DFT results

Calculations on a vacancy–Al defect pair (V(C)–Al(C)) in diamond (carbon) (charge -1, spin 1, about D3d symmetry, nucleus: C with 4 C at 1.53 to 1.55 Å, 2.45 Å from the atom with the most spin, mean of 12 alike) with DD-PBE0 on HSE06 geometries yield an isotropic ¹³C hyperfine coupling a of 4.79 MHz, an axial ¹³C hyperfine coupling b (A∥ = a + 2b) of 1.27 MHz and a net spin on the atom (in its Voronoi cell) of 0.017 electrons.

Calculations on a S atom occupying a Si lattice site (S(Si)) in 4H-silicon carbide (4H polytype, charge -1, spin 1/2, on the quasi-cubic site of Si, about Cs symmetry, nucleus: C with 4 Si at 1.88 to 1.92 Å, 3.14 Å from the atom with the most spin) with PBEsol on HSE06 geometries yield an isotropic ¹³C hyperfine coupling a of 47.6 MHz, an axial ¹³C hyperfine coupling b (A∥ = a + 2b) of 0.88 MHz and a net spin on the atom (in its Voronoi cell) of 0.013 electrons.